Crystal, System, Theory, Remark, Dissociation energy (T = 0 K) [eV]
gas-phase reaction (CF3CO)2O⁻ → CF3C(O)OC(O)CF2⁻ + F, parent molecule: trifluoroacetic anhydride, ωB97M-V//ωB97X-D3(BJ), not checked against measurements, 3.49